[DFT-r2SCAN] Sc5IrAu2 in #55: quadrupole coupling size (Au) = 400 MHz, highest NQR line (Au) = 215 MHz
[DFT-r2SCAN] SrIr4B4 in P42/n: quadrupole coupling size (Ir) = 219 MHz, highest NQR line (Ir) = 122 MHz
[DFT-r2SCAN] pyrochlore In2Ir2O7: quadrupole coupling size (Ir) = 165 MHz, highest NQR line (Ir) = 82.5 MHz
[DFT-r2SCAN] BaAuIn4 in #63: quadrupole coupling size (Au) = 24.5 MHz, highest NQR line (Au) = 13.6 MHz
[DFT-r2SCAN] SrPd3Pt2 in #191: quadrupole coupling size (Pd) = 24.4 MHz, highest NQR line (Pd) = 7.04 MHz, field gradient Vzz (Pt) = -4.89 ×10²¹ V/m², field gradient's asymmetry (Pt) = 0.00
[DFT-r2SCAN] Ca2IrPdN in P4/mmm: quadrupole coupling size (Ir) = 1133 MHz, highest NQR line (Ir) = 566 MHz
[DFT-r2SCAN] CuAuO2 in #98: quadrupole coupling size (Au) = 338 MHz, highest NQR line (Au) = 173 MHz
[DFT-r2SCAN] LaIr3Pd2 in #191: quadrupole coupling size (Ir) = 237 MHz, highest NQR line (Ir) = 119 MHz
[DFT-r2SCAN] MgIrGa4 in Pmma: quadrupole coupling size (Ir) = 83.8 MHz, highest NQR line (Ir) = 42.9 MHz
[r2SCAN+rVV10] BiInS2 in #11: quadrupole coupling size (In) = 131 MHz, highest NQR line (In) = 21.1 MHz
[DFT-r2SCAN] CaIr3Si2 in #191: quadrupole coupling size (Ir) = 276 MHz, highest NQR line (Ir) = 139 MHz
[r2SCAN+rVV10] LaIrI in #164: quadrupole coupling size (Ir) = 299 MHz, highest NQR line (Ir) = 150 MHz
[DFT-r2SCAN] La2Ag3AuZn4 in #115: quadrupole coupling size (Au) = 114 MHz, highest NQR line (Au) = 57.2 MHz
[DFT-r2SCAN] ScAuIn2 in #139: quadrupole coupling size (Au) = 50.0 MHz, highest NQR line (Au) = 25.0 MHz
[DFT-r2SCAN] BaPdAgAu in #160: quadrupole coupling size (Au) = 454 MHz, highest NQR line (Au) = 227 MHz
[DFT-r2SCAN] TiAu2 in #139: quadrupole coupling size (Au) = 137 MHz, highest NQR line (Au) = 68.3 MHz
[r2SCAN+rVV10] Ba2Au2Bi in #71: quadrupole coupling size (Au) = 492 MHz, highest NQR line (Au) = 251 MHz
[DFT-r2SCAN] TiV2Ir in #40: quadrupole coupling size (Ir) = 53.6 MHz, highest NQR line (Ir) = 26.9 MHz
[DFT-r2SCAN] Sr3Mg2 in R-3c: quadrupole coupling size (Mg) = 0.864 MHz, highest NQR line (Mg) = 0.255 MHz
[DFT-r2SCAN] CrRuPt2 in #123: quadrupole coupling size (Ru) = 16.3 MHz, highest NQR line (Ru) = 4.88 MHz, field gradient Vzz (Pt) = -3.59 ×10²¹ V/m², field gradient's asymmetry (Pt) = 0.96
[DFT-r2SCAN] SrMg5Au2 in Immm: quadrupole coupling size (Au) = 83.8 MHz, highest NQR line (Au) = 42.2 MHz
[DFT-r2SCAN] Sc2AuZn in Pmmn: quadrupole coupling size (Au) = 134 MHz, highest NQR line (Au) = 69.3 MHz
[DFT-r2SCAN] CaYZnIn in #99: quadrupole coupling size (In) = 133 MHz, highest NQR line (In) = 22.1 MHz
[DFT-r2SCAN] La2MnPt9 in #123: quadrupole coupling size (Mn) = 2.72 MHz, highest NQR line (Mn) = 0.803 MHz